Simulation summary

Gallium on a platinum site at a coherent twin boundary (CTB) on (111) in Pt [Fm$\bar{3}$m, cubic] was studied in r²SCAN (remark: not checked against measurements), where its segregation energy at the site closest to the fault plane (negative = bound) equals 0.013 eV and its E$_{seg}$ at the most stable site near the fault, negative for binding equals -0.012 eV.